Computed values

When Ti<sub>5</sub>Cu (space group Cmmm, No. 65) is calculated with PBEsol, the density of states within about 0.2 eV of the Fermi level is 1.492 states/eV per atom, the shear modulus (Hill average) is 32.09 GPa, the Young's modulus (Hill average) is 88.51 GPa, the Poisson's ratio (Hill average) is 0.379, the longitudinal speed of sound in a polycrystal is 5.543 km/s and the transverse speed of sound in a polycrystal is 2.447 km/s.